First-principles data

unsupported 6-cation-layer ZrO2 (-111) slab cleaved from the monoclinic P21/c phase, 2 H2O on each face, 2 Al_Zr + 1 V_O per 44 Å² cell, dopants in the subsurface cation layer / LDA on r²SCAN+rVV10 geometries (remark: not checked against measurements) / E_sol (α-Al2O3 and m-ZrO2 references): 1.035 eV per Al
unsupported ultrathin film of rutile-phase TiO2 (P42/mnm) consisting of 6 cation planes parallel to (110), 2×1 cell, bare, 2 Al on Ti sites and 1 O vacancy per 38 Å² cell, dopants in the outermost cation layer / r²SCAN on r²SCAN+rVV10 geometries (remark: not checked against measurements) / solution energy (taking up corundum and giving off rutile TiO2): 0.850 eV per Al / E_vac offset change vs. undoped film (dopant-side face − far face): -0.40 eV
isolated slab with 6 metal-atom layers built from bulk antipolar Pbca HfO2 in the (001) orientation, Miller indices based on a 10.0 × 5.2 × 5.0 Å unit cell, unpassivated, 2 Al_Hf + 1 V_O per 52 Å² cell, Al in the first subsurface cation layer / one-shot HSE06 on r²SCAN+rVV10 orbitals and geometries (remark: not checked against measurements; includes a move of the O vacancy to the surface) / E_sol (α-Al2O3 and m-HfO2 references): 0.269 eV per Al